First-principles data

| formula | symmetry | system | theory | result |
|---|---|---|---|---|
| Al4 Co1 Cu2 Ir1 | Cmm2 | neutral cobalt on the aluminum site (Co_Al) (site 2 of 3), supercell of 32 atoms | PBEsol | mean outward displacement of first-shell atoms from the defect site -0.012 angstrom; largest displacement of a host atom 0.064 angstrom |
| Cd2 S1 Se1 | P3m1 | (11-20) slab, d_slab = 8.6 Å | HSE06@PBE | calculated energy band gap 2.46 eV |